{"compound": "Sc4AsS4", "space_group": "I4/m", "system": "Ge substituting for As, 1 in 4", "method": "HSE06", "substitution energy [eV]": 1.77}
{"compound": "HfZrTi2Se8", "system": "As substituting for Se (next to 2 Ti and 1 Zr) in a sheet, 1 in 32", "method": "HSE06", "remark": "doubtful: it includes the strain energy of another functional's geometry", "substitution energy [eV]": 2.09}
{"compound": "Ru2RhCoAl4", "space_group": "R3m, No. 160", "system": "substitutional Fe on the Ru site (8-fold site), site fraction 1/8", "method": "SevenNet-l3i5 (machine-learned potential)", "substitution energy [eV]": 0.84}
{"compound": "V5RuGa2", "space_group": "P-4m2, No. 115", "system": "substitutional Nb on the vanadium site (site 1 of 2), site fraction 1/20", "method": "vdW-DF2", "substitution energy [eV]": 0.27}
{"compound": "HfZrMoN3", "space_group": "P-6m2, No. 187", "system": "substitutional Nb on the Zr site (site 1 of 2), site fraction 1/8", "method": "r²SCAN", "substitution energy [eV]": 0.91}
{"compound": "YPd5Ga", "space_group": "P4/mmm, No. 123", "system": "substitutional Al on the Ga site, site fraction 1/4", "method": "MACE-MPA-0 (machine-learned potential)", "substitution energy [eV]": -0.42}
{"compound": "MgScTaO5", "space_group": "Amm2", "system": "N substituting for O (site 2 of 6), 1 in 30", "method": "GGA-PBEsol", "substitution energy [eV]": 5.23}
{"compound": "Sr2Ag2SeTeF2", "space_group": "P4mm", "system": "Y substituting for Sr (site 1 of 2), 1 in 8", "method": "AM05", "remark": "doubtful: it includes the strain energy of another functional's geometry", "substitution energy [eV]": 1.36}
{"compound": "Mn5Si3-type Y5Si3", "system": "substitutional Na on the Y site (15-fold site), site fraction 1/20", "method": "GGA-PBEsol", "substitution energy [eV]": 1.84}
{"compound": "Nb3Co8Pt", "space_group": "P3m1, No. 156", "system": "substitutional Ta on the Nb site (next to 12 Co, 1 Nb and 3 Pt), site fraction 1/9", "method": "PET-OMat-S (machine-learned potential)", "remark": "not the ground state", "substitution energy [eV]": -0.24}
{"compound": "Ti2TaNbN4", "space_group": "I4/mmm", "system": "S substituting for N (next to 1 Nb, 1 Ta and 4 Ti), 1 in 20", "method": "TM", "remark": "doubtful: it includes the strain energy of another functional's geometry", "substitution energy [eV]": 2.22}
{"compound": "Y9In3N2", "space_group": "P-3m1, No. 164", "system": "substitutional P on the N site, site fraction 1/4", "method": "HSE06", "substitution energy [eV]": 1.21}
{"compound": "beta1-Ni3Si", "system": "substitutional Cu on the Ni site, site fraction 1/24", "method": "HSE06", "remark": "doubtful: it includes the strain energy of another functional's geometry", "substitution energy [eV]": 0.22}
{"compound": "Pt3Ge2", "space_group": "Cmcm", "system": "Sc substituting for Ge (7-fold site), 1 in 12", "method": "r²SCAN+SOC", "remark": "doubtful: it includes the strain energy of another functional's geometry", "substitution energy [eV]": -1.25}
{"compound": "NbWMn4", "space_group": "F-43m, No. 216", "system": "substitutional Mo on the W site, site fraction 1/4", "method": "r²SCAN", "remark": "doubtful", "substitution energy [eV]": 0.09}
{"compound": "Zn3In2Se6", "space_group": "R3", "system": "Hg substituting for In (site 2 of 2), 1 in 6", "method": "SevenNet-0 (machine-learned potential)", "substitution energy [eV]": 1.19}
{"compound": "Fe2ZnAl", "space_group": "I4/mmm, No. 139", "system": "substitutional Sn on the Zn site, site fraction 1/9", "method": "r²SCAN", "remark": "doubtful: it includes the strain energy of another functional's geometry", "substitution energy [eV]": 1.34}
{"compound": "tetragonal zircon BiVO4", "system": "substitutional As on the vanadium site, site fraction 1/6", "method": "HSE06", "remark": "doubtful: it includes the strain energy of another functional's geometry", "substitution energy [eV]": 4.04}
{"compound": "delafossite AgAlO2", "space_group": "R-3m", "system": "P substituting for O, 1 in 26", "method": "GGA-PBEsol", "substitution energy [eV]": 6.72}
{"compound": "2H-NbSe2", "system": "substitutional Ge on the Se site, site fraction 1/16", "method": "MS0", "remark": "doubtful: it includes the strain energy of another functional's geometry", "substitution energy [eV]": 2.52}
{"compound": "pyrite-type IrO2", "system": "substitutional Co on the Ir site, site fraction 1/16", "method": "HSE06", "remark": "doubtful: it includes the strain energy of another functional's geometry", "substitution energy [eV]": -0.71}
{"compound": "BaSc2O4", "space_group": "I41/amd", "system": "Lu substituting for Sc, 1 in 8", "method": "PET-OMat-S (machine-learned potential)", "substitution energy [eV]": -0.51}
{"compound": "Ti2TaMoAl8", "space_group": "Pmm2, No. 25", "system": "substitutional Fe on the Al site (site 3 of 8), site fraction 1/16", "method": "GGA-PBEsol", "substitution energy [eV]": 0.08}
{"compound": "Y4AsP2", "space_group": "P21/m, No. 11", "system": "substitutional Ta on the Y site (next to 4 P), site fraction 1/16", "method": "PET-MAD-S 1.6 (machine-learned potential)", "substitution energy [eV]": 3.00}
{"compound": "CsCl-type RuSi", "space_group": "Pm-3m", "system": "Sb substituting for Si, 1 in 16", "method": "LDA", "remark": "doubtful", "substitution energy [eV]": 2.84}
{"compound": "α-AlF3", "system": "substitutional O on the F site, site fraction 1/24", "method": "HSE06", "substitution energy [eV]": 3.77}
{"compound": "Zr2S3", "space_group": "R-3, No. 148", "system": "substitutional Hf on the Zr site (site 2 of 3), site fraction 1/16", "method": "r²SCAN", "substitution energy [eV]": 0.21}
{"compound": "γ-Sr2GeSe4", "system": "substitutional Cl on the Se site (3-fold site), site fraction 1/16", "method": "HSE06", "substitution energy [eV]": -0.09}
{"compound": "Ca3V2O8", "space_group": "C2/m, No. 12", "system": "substitutional Nb on the vanadium site, site fraction 1/8", "method": "r²SCAN+D3(BJ)", "substitution energy [eV]": -0.13}
{"compound": "tetragonal WO3", "space_group": "P4/ncc, No. 130", "system": "substitutional Li on the W site, site fraction 1/8", "method": "r²SCAN", "substitution energy [eV]": 8.83}
{"compound": "L12 Ni3Fe", "space_group": "Pm-3m, No. 221", "system": "substitutional Ge on the Ni site, site fraction 1/24", "method": "r²SCAN", "substitution energy [eV]": 0.23}
{"compound": "Y4CuSeS2", "space_group": "P2/m, No. 10", "system": "substitutional Ta on the Y site (next to 2 Cu, 3 S and 1 Se), site fraction 1/16", "method": "PET-OMat-S (machine-learned potential)", "substitution energy [eV]": 2.94}